Compound  Symmetry  Case  Method  Remark  Result  experiment
Sc2Hf3N4  P-3m1, no. 164  dilute solid solution of tin  DFT-r2SCAN  -  solution energy of Sn relative to its pure element 2.15 eV; solution enthalpy ΔH_sol of Sn at the solid solubility limit 3.10 eV; change in crystal volume on incorporating a single tin impurity 1.4 Å³  -
Nb3Be2B4  Cmmm, no. 65  -  DFT-r2SCAN  -  mean atomic volume 9.8 Å³ per atom  -
Ca3Ga2Si3O12 garnet  -  -  DFT-HSE06  -  enthalpy of formation -2.84 eV atom⁻¹  -
Mg2Rh4GaGe  P4/mmm  (112) surface  RPBE  on (112), O next to Mg, H to Rh  RPBE energy barrier for dissociative chemisorption of H2O(g) 0.20 eV; dissociation barrier of adsorbed H2O (RPBE) 0.63 eV; transition-state energy ETS for dissociative adsorption of H2O with the RPBE functional 0.20 eV  -
Y2Fe17C2  C2/m  -  DFT-r2SCAN  -  density 7.08 g cm⁻³; E_hull (compound itself excluded from the hull) 50 meV atom⁻¹; cohesive energy (E_coh) 4.93 eV atom⁻¹; total density of states (TDOS) at EF 0.47 per eV per atom  -
Y2O2(O2)  C2/m, no. 12  -  DFT-r2SCAN  -  self-trapped hole level depth 2.07 eV; hole self-trapping energy 0.81 eV  -
hexagonal tungsten carbide  P-6m2, no. 187  (10-10) facet  RPBE  -  H adsorption energy (RPBE) -1.35 eV  -
rock-salt silver fluoride  Fm-3m, no. 225  -  DFT-HSE06  -  computed direct band gap 3.05 eV  smallest direct gap = 4.63 eV (single crystal, direct transition at zone centre)
BiMgS2Br  C2/m  -  evGW0  -  computed E_gap 3.62 eV  -
gallium antimonide  -  In_i  a hydrogen-like model (on r²SCAN+rVV10's band mass)  a hydrogen-like estimate  donor level below the CBM (DD-RSH-CAM) 0.00 eV; distance of the deepest charge transition level from the closer band edge, calculated with DD-RSH-CAM 0.00 eV  -
Hf4N3  R3m, no. 160  (10-11) facet  DFT-r2SCAN  on the second side of (10−11), next to Hf  r²SCAN barrier height ΔE‡ for dissociating adsorbed H2O 0.38 eV; EFS(H2O dissociation, adjacent fragments, r²SCAN) -2.95 eV  -
BaCrF5  P212121  -  r²SCANh  -  computed direct band gap 5.15 eV; bandgap calculated with spin–orbit coupling (SOC) 5.14 eV; density 4.85 g cm⁻³; E_hull (compound itself excluded from the hull) -75 meV atom⁻¹  -